First-principles data

Task: estimate the PBEsol result for cubic NiCu (space group Pm-3m) (at the lattice parameters of IrCu).
Answer: calculated band gap 0.00 eV

Task: estimate the PBEsol result for rhombohedral KReBr6 (space group R-3).
Answer: volume 31.8 Å³/atom

Q: What does HISS give for hexagonal HfZrSiP (space group P-6m2)?
A: The density of states within about 0.2 eV of the Fermi level is 0.440 states/eV per atom.

Task: estimate the PBEsol result for orthorhombic AuCuNiSn (space group Ama2).
Answer: volume 14.8 Å³/atom

Q: What does MS2 give for ZnTaNi2 (space group P4/mmm) (on the lattice of MgTaNi2)?
A: The density of states within about 0.2 eV of the Fermi level is 0.756 states/eV per atom and the mean Fermi velocity is 3.316 10⁵ m/s.

Q: What does HSE06 give for monoclinic CaV2O6 (space group C2/m)?
A: The calculated band gap is 4.55 eV.

Q: What does r2SCAN give for orthorhombic Ti3WN6 (space group Cmc21)?
A: The calculated smallest direct gap is 1.434 eV.

Task: estimate the r2SCAN result for orthorhombic Ta3Rh5 (space group Cmmm) ((010)-plane biaxial strain: -1.2%).
Answer: longest distance from Ta to its first shell of neighbours 3.041 Å and strain normal to the (010) plane 1.368 %

Task: estimate the PET-OMat-S (machine-learned potential) result for cubic Co7Pt (space group Fm-3m) (+3% biaxial strain parallel to (001), zero out-of-plane strain).
Answer: energy relative to the unstrained cell 25.43 meV/atom and mean in-plane stress, positive in tension 11.16 GPa

Q: What does PBEsol give for CdZn3S2Se2 (space group Cmm2) (on the lattice of PbZn3S2Se2)?
A: The mean distance to the nearest neighbour is 2.410 Å and the mean distance from the Cd site to its 4 nearest neighbours is 2.617 Å.

Q: What does MACE-MPA-0+D3(BJ) (machine-learned potential) give for monoclinic In2Se3S2 (space group Cm)?
A: The formation energy is -0.32 eV/atom.

Q: What does vdW-DF-cx give for tetragonal YRu4Si6 (space group I-42m) (remark: doubtful: it includes the strain energy of another functional's geometry)?
A: The formation energy is -0.56 eV/atom.